{"compound": "alpha-zirconium monosilicide", "space_group": "Pnma", "system": "(001) surface, thickness t = 10.6 Å", "method": "DFT-LDA", "DOS near EF (about ±0.2 eV) [states/eV per atom]": 0.698}
{"compound": "In2GaSe2S", "space_group": "Cm", "system": "sheet, 2 layers", "method": "PBE+D3", "remark": "doubtful", "conduction band minimum below the vacuum level [eV]": 4.43}